Calculated properties

Q: What does r2SCAN give for V_Tl^0 in Ho5Tl2Ga [I4/mcm] (remark: 4f moments left out)?
A: The M_tot(with vacancy) − M_tot(pristine) is 0.43 μB.

Task: estimate the r2SCAN result for a (010)-oriented surface of Zr6RuO [Pmc21].
Answer: work function φ 3.45 eV

Q: What does r2SCAN give for GaOsO4 [I41md]?
A: The largest local moment is 1.18 μB, the magnetisation μ0M is 0.00 T, the Fermi-level spin polarization magnitude is 0.00 % and the energy of the lowest non-ferromagnetic order relative to the ferromagnetic state is -141 meV per magnetic atom.

Task: estimate the r2SCAN result for the (0001) surface of Ba3Al5 [P63/mmc].
Answer: work function φ 2.08 eV

Task: estimate the r2SCAN result for Na3CdRh8O16 [Pm].
Answer: volume 10.6 Å³/atom

Q: What does r2SCAN give for Ce2NBr [R-3m]?
A: The largest local moment is 0.91 μB, the magnetisation μ0M is 0.00 T, the Fermi-level spin polarization magnitude is 0.00 % and the energy of the lowest non-ferromagnetic order relative to the ferromagnetic state is -11 meV per magnetic atom.

Q: What does r2SCAN give for ZrTi7N8 [Fm-3m]?
A: The bulk modulus is 290 GPa.

Task: estimate the r2SCAN result for MgIn2N2 [R-3m].
Answer: magnetic moment per atom 0.00 μB per atom

Q: What does derived from HSE06, and from the study of doping limits (r2SCAN+rVV10, against HSE06's band edges) give for Cu2HgSnTe2Se2 [C2]?
A: The width of the Fermi-level window between the doping limits is 0.43 eV.

Q: What does r2SCAN give for Ca2GdO3 [P-3m1]?
A: The volume is 14.0 Å³/atom.

Task: estimate the r2SCAN result for Tb3Pt4Si4 [Immm].
Answer: formation energy from the elements -1.18 eV atom⁻¹

Task: estimate the r2SCAN result for H_i in Mg3PaN4 [P2/c].
Answer: single-atom hydrogen binding energy in the host 0.93 eV, effective volume of one added hydrogen atom 4.3 Å³ and difference in total cell magnetic moment (with minus without one interstitial H atom) -0.92 μB

Q: What does PBEsol give for Y2Ir2Al [Immm]?
A: The crystallographic density Dx is 9.93 g/cc and the DOS at EF is 0.52 per eV per atom.

Q: What does r2SCAN give for Ca8Y7Bi8AlSe32 [Cm]?
A: The shear modulus of elasticity is 26 GPa and the E is 63 GPa.

Task: estimate the r2SCAN result for a dilute Cr solute in Ti4N [Cmmm].
Answer: E_sol(Cr) 0.85 eV, solution energy of Cr at the solubility limit 0.85 eV and misfit volume of Cr -2.6 Å³

Task: estimate the the study of adsorption in HSE06 (starting from r2SCAN+rVV10's structures) result for a (001)-oriented surface of Ag4TeSe5 [P-1] (slab: large).
Answer: E_ads of CO (HSE06) 0.01 eV

Q: What does r2SCAN give for TaW8 [I4/mmm]?
A: The volume is 16.1 Å³/atom.

Q: What does r2SCAN give for Y7MgZr8N16 [P-1]?
A: The magnetic moment per atom is 0.00 μB per atom.

Task: estimate the r2SCAN result for a (001)-oriented surface of Co4InGe6 [I-42m] (remark: on (001), N next to Ge and In, H to Co).
Answer: EFS(NH3 dissociation, adjacent fragments, r²SCAN) -0.71 eV

Q: What does r2SCAN give for Sc3NiSi3 [Pnma]?
A: The formation energy from the elements is -0.87 eV atom⁻¹.

Task: estimate the r2SCAN result for Ta2Ni7 [C2/m].
Answer: volume 11.8 Å³/atom

Q: What does r2SCAN give for AgAsTeO6 [P312]?
A: The shear modulus of elasticity is 33 GPa and the E is 88 GPa.

Task: estimate the r2SCAN result for La3Co4Si4 [Immm].
Answer: crystallographic density Dx 6.30 g/cc, energy relative to competing phases 103 meV per atom, cohesive energy 5.03 eV atom⁻¹ and DOS at EF 0.69 per eV per atom

Q: What does r2SCAN give for a (100)-oriented surface of cubic SrVO3?
A: The r2SCAN molecular adsorption energy of NH3 is -1.09 eV.